DFT results

Formula, Space group, Method, Remark, Magnetic moment [μB/atom]
triclinic Cu5O5N, "P-1, No. 2", r2SCAN+U+rVV10, -, 0.00
ScHf4O9(OH), Pca21, DFT-r2SCAN, -, 0.00
DySCl, Pmmn, r2SCAN+rVV10, 4f moments left out, 0.00
tetragonal BaSrCuGaO3Se, "P4/nmm, No. 129", r2SCAN+rVV10, -, 0.00
Cu2Nb4O11, C2/c, DFT-r2SCAN, -, 0.00
monoclinic Zn2Al2Se5, "P2_1, No. 4", DFT-r2SCAN, -, 0.00
orthorhombic Zn2Ge3O8, "Cmc2_1, No. 36", DFT-r2SCAN, -, 0.00
triclinic TlRe2O8, "P-1, No. 2", r2SCAN+rVV10, -, 0.00